First-principles data

crystal & symmetry & system & method & remark & core-level Ba 3d binding-energy shift (relative to Ba on Hf's site at charge -2) [eV] \\
\hline
monoclinic HfO$_2$ & P2$_1$/c, no. 14 & nearest-neighbor Ba$_\text{Hf}$–V$_\text{O}$ pair, charge -2, on the O site with 3 Hf at 2.04 to 2.14 Å, atom: Ba with 8 O at 2.39 to 3.37 Å, part of the defect & HSE06 ΔSCF on r2SCAN geometries & such values missed their lab check, which had only other elements & 0.01 \\